Calculated properties

* Sc2VAsO8 (I-4), uniaxial strain ε = +2% along [001]: DFT (PBEsol) elastic strain energy 2.066 meV per atom, σ (uniaxial, tension positive) 3.451 GPa